| Crystal | Space group | Functional | Absorptive part ε$_{2}$ of the interband dielectric function averaged from 800 to 2500 nm |
|---|---|---|---|
| Ga$_{2}$HfSc | Amm2 | DFT (r2SCAN) | 27 |
| CaY4Bi5 | Immm | r2SCAN+rVV10 | 14 |
| CrIr$_{3}$Ti$_{4}$ | P4/mmm | DFT (r2SCAN) | 37 |
| B$_{10}$CoLa$_{2}$ | Pbam | DFT (r2SCAN) | 12 |
| Ge$_{3}$MnSr | P6$_{3}$/mmc | DFT (r2SCAN) | 27 |
| AlBa$_{2}$Ge$_{3}$Zn$_{4}$ | P$\bar{4}$m2 | DFT (r2SCAN) | 19 |
| Y6C2ON2 | C2/m | DFT (r2SCAN) | 8.8 |
| GaSiTe4 | I-4 | r2SCAN+rVV10 | 6.5 |